Compound & System & Method & Remark & Result \\
\hline
diffusion of Hf along the Σ11 (113)[1-10] symmetric tilt GB in fcc Ir & - & RPBE & the same calculation in r2SCAN missed its lab check & segregation energy relative to the most stable site in bulk Ir (negative = favourable) -0.32 eV \\
hexagonal gallium mononitride & Ce substituting for Ga (Ce(Ga)), charge +1, no free-carrier scattering, 1e20 defects/cm³, averaged over directions & PBEsol (partly with r2SCAN force constants) + T-matrix and Boltzmann transport & the same calculation in r2SCAN missed its lab check on dopants that give free carriers; the defect's scattering is probably a little low & phononic thermal conductivity k_ph at 200 K 107 W/(m K); phononic thermal conductivity k_ph at 400 K 69.3 W/(m K); phononic thermal conductivity k_ph at 600 K 52.1 W/(m K) \\
amorphous 2:1:3 indium-gallium-zinc oxide & O atom (bonded to 2 Ga and 2 Zn; 2.51 Å from the defect) at an O vacancy holding one H (charge -1; as H on metal; the missing O was bonded to 1 In, 1 Ga and 1 Zn; nearest metals Zn at 1.7 Å, Ga at 1.7 Å, In at 2.3 Å, In at 2.8 Å and Zn at 3.2 Å) & HSE06 on r2SCAN geometries & such values missed their lab check; a learned potential made the glass; it may ionize in a larger cell; metals trap two of the electrons, and in HSE06 such forms are almost never as stable as charge +1 & ¹⁷O quadrupole coupling constant (C_Q) 1.39 MHz \\
amorphous In-Zn oxide (In:Zn = 5:1) & O atom (neighbours In at 2.14 Å (which has 4 O), In at 2.21 Å (6 O), Zn at 2.28 Å (4 O), In at 2.33 Å (5 O)), defect-free, quenched sample 7, rearranged to a lower form, 1 eV broadening, energy scale calibrated to ZnO's measured peak & r2SCAN with half a core hole & not checked against measurements; a learned potential made the glass & oxygen K-edge photoabsorption cross section at peak 1 of 3 1.18 Mb; O K-edge XAS peak cross-section (peak 2 of 3) 0.88 Mb; O K-edge XANES peak cross-section (peak 3 of 3) 0.58 Mb \\